1. Ti₂SiGe [Pmmm, no. 47], +1.6% strain along [100], no Poisson relaxation: MACE-MPA-0 (machine-learned potential) E_strain 2.128 meV atom⁻¹, uniaxial stress (+ tensile, − compressive) 2.766 GPa
2. B2 ruthenium aluminide [Pm-3m, no. 221]: rev-vdW-DF2 near-Fermi-level density of states (DOS, window half-width ≈ 0.2 eV) 0.801 states/eV per atom, mean carrier speed at the Fermi energy 5.532 10⁵ m/s
3. Sr₃Ti₂ZrO₉ [P4/mmm, no. 123]: PBE unit-cell parameter a 4.036 Å, lattice parameter c 12.01 Å, mass density 5.041 g/cm³, mean nearest-neighbour distance 2.142 Å, min. Ti–1NN distance 1.927 Å, largest Ti–ligand distance in the first coordination shell 2.018 Å
4. Hf₂ZrNbO₈ [P-4m2, no. 115]: PBE mass density 8.280 g/cm³, mean nearest-neighbour distance 2.061 Å, unit-cell parameter a 3.592 Å, lattice parameter c 10.40 Å, average Nb-site bond length (4 nearest neighbors) 2.045 Å
5. SrCo₂P₂ [I4/mmm, no. 139]: r2SCAN total magnetic moment per atom 0.17 μB/atom
6. TiVP4O14 [P1]: PBEsol total magnetic moment per atom 0.05 μB/atom
7. Zr₂GeSiO₈ [P3, no. 143], under uniaxial strain of +0.75% in the [11-20] direction: rigid-ion Morse (force field) E_strain 0.192 meV atom⁻¹, uniaxial stress (+ tensile, − compressive) 0.330 GPa
8. BaCuGaP₂ [I-4m2, no. 119]: PBE (remark: doubtful: it includes the strain energy of another functional's geometry) ΔHf -0.57 eV/atom
9. Y2Co3Ge5 [C2/c]: PBE ΔHf -0.59 eV/atom
10. Ca₂BiTaO₆ [I4/m, no. 87]: HSE06@PBE calculated Eg 3.62 eV
11. ScInAlN₃ [P3m1, no. 156], under biaxial strain of +1% in the (0001) plane: PET-OMat-S (machine-learned potential) E_strain 2.944 meV atom⁻¹, ⟨σ∥⟩ (tension positive) 4.327 GPa
12. CuGe [P6/mmm, no. 191]: optB88-vdW cell volume per atom 17.0 Å^3/atom